Simulation summary

When KCa2Y2ZrSb2Te2Br (P4/nmm) is calculated with DFT-LDA, the ρ_calc is 5.20 g cm⁻³, the E_compound − E_competing phases is 50 meV/atom and the density of states at the Fermi level is 0.35 per eV per atom.